Calculated properties

At the r2SCAN level, B5N4P (Imm2, #44) shows a V/N of 7.0 Å^3/atom.
At the MACE-MPA-0 (machine-learned potential) level, Sr2NiAl2Ga (P-6m2) shows a ΔH_f of -0.27 eV atom⁻¹.
According to PET-OMat-S (machine-learned potential), Ca2PdCu (Fm-3m, #225) (remark: without LO-TO splitting) has a highest optical phonon frequency at Γ of 209 1/cm.
According to PET-OMAD-S (machine-learned potential), MgSnSe2 (R-3m, #166) has a Hill shear modulus of 27.59 GPa, a VRH-averaged elastic modulus E of 71.22 GPa, a stiffness matrix element C11 of 89.11 GPa, a stiffness matrix element C12 of 34.27 GPa, a stiffness matrix element C13 of 45.24 GPa and a stiffness matrix element C33 of 82.74 GPa.
According to DD-r2SCANH, ZnN6 (P21/c) (-0.75% uniaxial strain along [010]) has a theoretical direct gap E_g,dir of 7.008 eV.
At the PBEsol level, Mg3PBrI2 (Pm, #6) shows a Debye temperature (elastic) of 163.0 K.
At the BEEF-vdW level, TaMoCuPt (Pmmm, #47) shows a theoretical bandgap energy of 0.00 eV.
At the HSE06 level, Cu3Au-type MnNi3 (+2% axial strain along [001] at fixed cross-section) shows a N(E) within ~0.2 eV of E_F of 0.332 states/eV per atom, a spin polarisation in the vicinity of the Fermi level of -25.45 %, a largest atomic spin magnetic moment of 3.972 μB, a strain energy E_s of 2.663 meV per atom and a uniaxial stress (tension positive) of 3.584 GPa. When unstrained MnNi3 (Cu3Au type, ordered, Pm-3m) is measured, the ordered moment is 3.18 μB (for Mn, 298 K, neutron diffraction).